[HSE06 on r²SCAN+rVV10 geometries] 180° domain wall on the (110) plane in tetragonal BaTiO3, with a and b clamped to SrTiO3 (remark: not checked against measurements; may not be converged with the cell's length): areal energy barrier for rigid domain-wall motion by one step = 73.5 mJ/m²
[DFT-PBEsol] the 180° domain wall on (110) in tetragonal KNbO3, at -1% biaxial strain across the polar axis (remark: not checked against measurements; the path didn't fully converge): areal energy barrier for rigid domain-wall motion by one step = 58.2 mJ/m²